Q: What does ωB97M-V with measured sublimation enthalpies and rev-vdW-DF2's formation energy of the solid give for the reaction ScCp2Cl(g) + 10 SiHCl3(g) → ScSi(s) + 6 SiCl4(g) + 3 SiCl2(g) + 5 C2H2(g) + 9/2 H2(g) + HCl(g) (remark: this method missed its lab check)?
A: The ΔH_298K for the reaction is 16.73 eV.